* fluorite-type PtIn2(311) surface, 7.7-Å-thick slab: HSE12 density of states N(E) averaged over approximately EF ± 0.2 eV 0.414 states/eV per atom
* BaCuSn(010) surface (#12), 4.4-Å-thick slab: PBEsol density of states N(E) averaged over approximately EF ± 0.2 eV 0.646 states/eV per atom